Calculated properties

diamond (carbon), substitutional calcium dopant, neutral, defect concentration 1 × 10²⁰ cm⁻³
functional: r²SCAN + T-matrix and Boltzmann transport
remark: this method missed its lab check; rough, as its electronic state depends on the k-points; sensitive to a small gap between the defect's levels
κL (300 K, boundary MFP 20 nm): 58.1 W/(m K)
κL (300 K, boundary MFP 100 nm): 141 W/(m K)
κL (300 K, boundary MFP 1000 nm): 243 W/(m K)

zinc oxide, potassium replacing zinc, charge state -1, free-carrier scattering neglected, directionally averaged
functional: HSE06 (partly with r²SCAN force constants) + T-matrix and Boltzmann transport
remark: the same calculation in r2SCAN missed its lab check on dopants that give free carriers; the defect's scattering is probably a little low
κL at room temperature with 1 × 10¹⁷ defects/cm³: 54.1 W/(m K)
phononic thermal conductivity at room temperature with 1 × 10¹⁸ defects per cubic centimeter: 53.6 W/(m K)
phonon contribution to the thermal conductivity at room temperature with 1 × 10¹⁹ defects per cm³: 49.6 W/(m K)
kph (300 K, defect conc. 1e20 cm⁻³): 34.7 W/(m K)
κL at room temperature with 1 × 10²¹ defects/cm³: 14.8 W/(m K)

monoclinic zirconia in P21/c, arsenic replacing oxygen, 3-fold O site, q = +5, relaxed to an off-site As_i–V_O-like geometry, no phonon–carrier scattering, isotropic average
functional: r²SCAN + T-matrix and Boltzmann transport
remark: this method missed its lab check on dopants that give free carriers; the defect's scattering is probably a little low; the host's anharmonic force constants fit less well than usual
κL at room temperature with 1 × 10¹⁷ defects/cm³: 10.8 W/(m K)
phononic thermal conductivity at room temperature with 1 × 10¹⁸ defects per cubic centimeter: 10.7 W/(m K)
phonon contribution to the thermal conductivity at room temperature with 1 × 10¹⁹ defects per cm³: 10.0 W/(m K)
kph (300 K, defect conc. 1e20 cm⁻³): 7.06 W/(m K)
κL at room temperature with 1 × 10²¹ defects/cm³: 3.24 W/(m K)

indium gallium zinc oxide in R3m, gold replacing gallium, ordered host, 1×10²⁰ defects per cm³ in charge state 0
functional: r²SCAN + T-matrix and Boltzmann transport
remark: this method missed its lab check; the real, disordered material conducts heat much less well
κph(300 K) along c: 13.4 W/(m K)

α-gallium oxide, copper at an interstitial site, q = +1, n_def = 1 × 10²⁰ cm⁻³, no scattering by free carriers
functional: HSE06 (partly with r²SCAN force constants) + T-matrix and Boltzmann transport
remark: the same calculation in r2SCAN missed its lab check on dopants that give free carriers; the defect's scattering is probably a little low; rough, as an atom is too loosely held to be harmonic
lattice thermal conductivity perpendicular to the c axis at room temperature: 11.7 W/(m K)
κph(300 K) along c: 13.0 W/(m K)

bixbyite indium oxide, barium replacing indium, In site with S6 symmetry, charge state -1, free-carrier scattering neglected, defect concentration 1 × 10²⁰ cm⁻³
functional: HSE06 (partly with r²SCAN force constants) + T-matrix and Boltzmann transport
remark: the same calculation in r2SCAN missed its lab check on dopants that give free carriers; rough, as an atom is too loosely held to be harmonic
κ_lat at room temperature with the defects modeled as pure mass disorder: 12.7 W/(m K)

3C-silicon carbide in F-43m, magnesium replacing carbon, charge state 0, off-center Mg resembling a vacancy-interstitial pair, defect density 1e20 cm⁻³
functional: r²SCAN + T-matrix and Boltzmann transport
remark: this method missed its lab check; may not be converged in the phonon mesh
κL (300 K, boundary MFP 20 nm): 23.9 W/(m K)
κL (300 K, boundary MFP 100 nm): 44.2 W/(m K)
κL (300 K, boundary MFP 1000 nm): 71.7 W/(m K)

zinc-blende GeSi in F-43m, Mg on Si's site, ordered model, neutral, 2 unpaired electrons, 1e20 defects/cm³
functional: PBEsol (partly with r²SCAN force constants) + T-matrix and Boltzmann transport
remark: the same calculation in r2SCAN missed its lab check; leaves out scattering by the defect's spin or reorientation; the change in the bonds probably reaches beyond the atoms calculated; rough, as its electronic state depends on the k-points; the real, disordered material conducts heat much less well
κL (300 K, boundary MFP 20 nm): 6.60 W/(m K)
κL (300 K, boundary MFP 100 nm): 12.0 W/(m K)
κL (300 K, boundary MFP 1000 nm): 19.9 W/(m K)

cubic BAs in F-43m, Na on B's site, charge -2, Na relaxed off the site, like an interstitial beside a vacancy, no free-carrier scattering
functional: HSE06 (partly with r²SCAN force constants) + T-matrix and Boltzmann transport
remark: the same calculation in r2SCAN missed its lab check on dopants that give free carriers; rough, as it's largely extrapolated to long waves; from a small supercell, whose images affect the defect strongly; rough, as a distortion around the defect is nearly unstable
κL at room temperature with 1 × 10²¹ defects/cm³: 32.0 W/(m K)

gallium arsenide, phosphorus at an interstitial site, q = -1, without phonon-carrier scattering
functional: HSE06 (partly with r²SCAN force constants) + T-matrix and Boltzmann transport
remark: the same calculation in r2SCAN missed its lab check on dopants that give free carriers; the defect's scattering is probably a little low; from a small supercell, whose images affect the defect strongly
κL at room temperature with 1 × 10¹⁷ defects/cm³: 46.1 W/(m K)
phononic thermal conductivity at room temperature with 1 × 10¹⁸ defects per cubic centimeter: 44.9 W/(m K)
phonon contribution to the thermal conductivity at room temperature with 1 × 10¹⁹ defects per cm³: 37.6 W/(m K)
kph (300 K, defect conc. 1e20 cm⁻³): 20.2 W/(m K)
κL at room temperature with 1 × 10²¹ defects/cm³: 7.07 W/(m K)

silicon, substitutional potassium dopant, neutral, off-center K, 1 unpaired electron, defect concentration 1×10²⁰ cm⁻³
functional: r²SCAN + T-matrix and Boltzmann transport
remark: this method missed its lab check; leaves out scattering by the defect's spin or reorientation; rough, as an atom is too loosely held to be harmonic
κ_lat at room temperature with the defects modeled as pure mass disorder: 154 W/(m K)
LTC at room temperature with the defect modelled solely by changes in interatomic force constants: 54.0 W/(m K)

gallium antimonide, iron replacing gallium, charge state -1, 4 unpaired electrons, free-carrier scattering neglected
functional: r²SCAN + T-matrix and Boltzmann transport
remark: this method missed its lab check on dopants that give free carriers; the defect's scattering is probably a little low; leaves out scattering by the defect's spin or reorientation
κL at room temperature with 1 × 10¹⁷ defects/cm³: 36.2 W/(m K)
phononic thermal conductivity at room temperature with 1 × 10¹⁸ defects per cubic centimeter: 36.0 W/(m K)
phonon contribution to the thermal conductivity at room temperature with 1 × 10¹⁹ defects per cm³: 33.7 W/(m K)
kph (300 K, defect conc. 1e20 cm⁻³): 23.7 W/(m K)
κL at room temperature with 1 × 10²¹ defects/cm³: 10.4 W/(m K)

indium nitride, boron replacing indium, +1 charge state with 1 unpaired electron, B relaxed away from the lattice site, without free-carrier scattering, 1e20 defects per cm³, orientationally averaged
functional: PBEsol (partly with r²SCAN force constants) + T-matrix and Boltzmann transport
remark: the same calculation in r2SCAN missed its lab check on dopants that give free carriers; the defect's scattering is probably a little low; leaves out scattering by the defect's spin or reorientation; from a small supercell, whose images affect the defect strongly; the host's gap nearly or wholly closes in this functional; sensitive to a small gap between the defect's levels
κL (300 K, boundary MFP 20 nm): 8.24 W/(m K)
κL (300 K, boundary MFP 100 nm): 15.5 W/(m K)
κL (300 K, boundary MFP 1000 nm): 26.3 W/(m K)

beta-silicon nitride in P63/m, phosphorus replacing silicon, charge state -3, off-site P (interstitial–vacancy-like), free-carrier scattering neglected, defect concentration 1×10²⁰ cm⁻³
functional: HSE06 (partly with r²SCAN force constants) + T-matrix and Boltzmann transport
remark: the same calculation in r2SCAN missed its lab check on dopants that give free carriers; the defect's scattering is probably a little low; may not be converged in the phonon mesh; this method makes the pure crystal's conductivity far too high
lattice thermal conductivity perpendicular to the c axis at room temperature: 69.2 W/(m K)
κph(300 K) along c: 110 W/(m K)

gallium nitride, silicon at an interstitial site, defects of charge +2 at 1×10²⁰ cm⁻³, no scattering by free electrons or holes, mean over crystal directions
functional: r²SCAN + T-matrix and Boltzmann transport
remark: this method missed its lab check on dopants that give free carriers; the defect's scattering is probably a little low; its structure depends on the supercell's size
κL (300 K, boundary MFP 20 nm): 13.9 W/(m K)
κL (300 K, boundary MFP 100 nm): 27.2 W/(m K)
κL (300 K, boundary MFP 1000 nm): 51.8 W/(m K)

baddeleyite-type hafnium oxide, nickel replacing hafnium, defects with charge -2 and 2 unpaired electrons, no phonon scattering by free carriers, mean over crystal directions
functional: PBEsol (partly with r²SCAN force constants) + T-matrix and Boltzmann transport
remark: the same calculation in r2SCAN missed its lab check on dopants that give free carriers; the defect's scattering is probably a little low; leaves out scattering by the defect's spin or reorientation; the host's anharmonic force constants fit less well than usual
κL at room temperature with 1 × 10¹⁷ defects/cm³: 13.1 W/(m K)
phononic thermal conductivity at room temperature with 1 × 10¹⁸ defects per cubic centimeter: 13.1 W/(m K)
phonon contribution to the thermal conductivity at room temperature with 1 × 10¹⁹ defects per cm³: 12.8 W/(m K)
kph (300 K, defect conc. 1e20 cm⁻³): 10.7 W/(m K)
κL at room temperature with 1 × 10²¹ defects/cm³: 5.71 W/(m K)

zinc selenide, germanium replacing zinc, neutral, defect concentration 1 × 10²⁰ cm⁻³
functional: r²SCAN + T-matrix and Boltzmann transport
remark: this method missed its lab check
κ_lat at room temperature with the defects modeled as pure mass disorder: 18.1 W/(m K)
LTC at room temperature with the defect modelled solely by changes in interatomic force constants: 10.2 W/(m K)

indium arsenide, bismuth replacing arsenic, neutral, defect concentration 1 × 10²⁰ cm⁻³
functional: HSE06 (partly with r²SCAN force constants) + T-matrix and Boltzmann transport
remark: the same calculation in r2SCAN missed its lab check
κL (300 K, boundary MFP 20 nm): 2.87 W/(m K)
κL (300 K, boundary MFP 100 nm): 5.57 W/(m K)
κL (300 K, boundary MFP 1000 nm): 9.83 W/(m K)

argutite (germanium dioxide), carbon replacing oxygen, charge state -1, 1 unpaired electron, free-carrier scattering neglected, directionally averaged
functional: PBEsol (partly with r²SCAN force constants) + T-matrix and Boltzmann transport
remark: the same calculation in r2SCAN missed its lab check on dopants that give free carriers; the defect's scattering is probably a little low; leaves out scattering by the defect's spin or reorientation
κL at room temperature with 1 × 10¹⁷ defects/cm³: 44.9 W/(m K)
phononic thermal conductivity at room temperature with 1 × 10¹⁸ defects per cubic centimeter: 44.9 W/(m K)
phonon contribution to the thermal conductivity at room temperature with 1 × 10¹⁹ defects per cm³: 44.5 W/(m K)
kph (300 K, defect conc. 1e20 cm⁻³): 41.0 W/(m K)
κL at room temperature with 1 × 10²¹ defects/cm³: 27.6 W/(m K)

boron nitride in F-43m, zinc at an interstitial site, electrically neutral
functional: r²SCAN + T-matrix and Boltzmann transport
remark: this method missed its lab check
κL at room temperature with 1 × 10¹⁷ defects/cm³: 807 W/(m K)
phononic thermal conductivity at room temperature with 1 × 10¹⁸ defects per cubic centimeter: 758 W/(m K)
phonon contribution to the thermal conductivity at room temperature with 1 × 10¹⁹ defects per cm³: 550 W/(m K)
kph (300 K, defect conc. 1e20 cm⁻³): 218 W/(m K)

B3 aluminum phosphide, boron replacing phosphorus, neutral charge state, spin moment 2 μB, defect density 1×10²⁰ cm⁻³
functional: r²SCAN + T-matrix and Boltzmann transport
remark: this method missed its lab check; leaves out scattering by the defect's spin or reorientation; rough, as its electronic state depends on the k-points
κ_lat at room temperature with the defects modeled as pure mass disorder: 89.2 W/(m K)
LTC at room temperature with the defect modelled solely by changes in interatomic force constants: 44.7 W/(m K)

AlSb in F-43m, Ge on Al's site, charge -1, Ge relaxed off the site, like an interstitial beside a vacancy, no free-carrier scattering, 1e20 defects/cm³
functional: r²SCAN + T-matrix and Boltzmann transport
remark: this method missed its lab check on dopants that give free carriers
κ_lat at room temperature with the defects modeled as pure mass disorder: 47.5 W/(m K)

aluminum nitride, tantalum replacing aluminum, charge state +1, 1 unpaired electron, free-carrier scattering neglected, directionally averaged
functional: HSE06 (partly with r²SCAN force constants) + T-matrix and Boltzmann transport
remark: the same calculation in r2SCAN missed its lab check on dopants that give free carriers; the defect's scattering is probably a little low; leaves out scattering by the defect's spin or reorientation; from a small supercell, whose images affect the defect strongly; the force constants are rough
κL at room temperature with 1 × 10¹⁷ defects/cm³: 336 W/(m K)
phononic thermal conductivity at room temperature with 1 × 10¹⁸ defects per cubic centimeter: 311 W/(m K)
phonon contribution to the thermal conductivity at room temperature with 1 × 10¹⁹ defects per cm³: 233 W/(m K)
kph (300 K, defect conc. 1e20 cm⁻³): 101 W/(m K)
κL at room temperature with 1 × 10²¹ defects/cm³: 24.7 W/(m K)

wurtzite beryllium oxide, boron at an interstitial site, defects of charge +3 at 1×10²⁰ cm⁻³, no scattering by free electrons or holes, mean over crystal directions
functional: HSE06 (partly with r²SCAN force constants) + T-matrix and Boltzmann transport
remark: the same calculation in r2SCAN missed its lab check on dopants that give free carriers; the defect's scattering is probably a little low
lattice thermal conductivity κL at room temperature with the defect modeled as a massless force-constant perturbation: 159 W/(m K)